DFT results

We ran PET-OMAD-S (machine-learned potential) on the (1 1 0) facet of RuPt5Pd4 intermetallic in P4/mmm, #123 (3.9 Å film) and found that its surface energy per unit area is 2.13 J m⁻². When a (11-20) film of Fe6Co (about 10 Å thick ({321} on the underlying cubic axes), with Mn for the outermost Fe) is calculated with HSE12s, the net magnetic moment μ is 2.98 μ_B/atom.